First-principles data

With GGA-PBE, we obtain for Li2TaNbO6 [R-3] (+1.5% uniaxial strain along [0001], other dimensions held) a calculated band-gap energy of 2.73 eV. Calculations on ZnCu5O6 [Amm2] with RPBE+D3 yield a calculated band-gap energy of 0.00 eV. With GGA-PBE, we obtain for Hf3Nb2Se8Te2 [P3m1] a calculated band-gap energy of 0.00 eV. With GGA-PBEsol, we obtain for WGe2 [I4/mmm] (at 3 GPa) a calculated band-gap energy of 0.00 eV.